Computed values

Sn3Ge3Se2Te4 (space group Cm, monoclinic), at 3 GPa | rVV10 (remark: without LO-TO splitting) | ω_max(Γ) 164 1/cm
Cd4MgS2Se3 (space group R3m, rhombohedral) | PBEsol (remark: without LO-TO splitting) | ω_max(Γ) 312 1/cm